According to transition-state theory on HSE06-D3(BJ)//r2SCAN+rVV10, the reaction Hf(NEtMe)4 → HfC12H32N4(H)* (in which the surface's O-H bond parts, with what it took from the surface in brackets; Hf(NEtMe)4 = tetrakis(ethylmethylamido)hafnium) at a full inhibitor layer of bis(dimethylamino)dimethylsilane (bound by SiMe2(NMe2)2 + H* → SiC4H12N* + C2H7N; 1.7 per nm²) on a-HfO₂ with an OH site density of 6.7 sites/nm² (1.19 nm² cell, gas at 10 Pa) (remark: not checked against measurements; a product has no bond to the surface, and might desorb; one patch of a glass that a learned potential made; with estimated vibrations) has a log kb (base 10, backward reaction, s⁻¹) at 250 °C of 12.0.